crystal, symmetry, case, functional, result
(001)-oriented tetragonal NiNb4Si surface, P4/mcc, "outermost layer NiSi, subsurface 4 Nb", r2SCAN, work function 4.46 eV
tetragonal AlCu2BS4, I-4, "H at an interstitial site (H_i), defect formation energy minimized over growth conditions", r²SCAN with HSE06 band edges, formation energy with Fermi level at valence band top (charge +1) 0.90 eV; formation energy with Fermi level at valence band top (charge 0) 2.20 eV; formation energy with Fermi level at valence band top (charge -1) 3.28 eV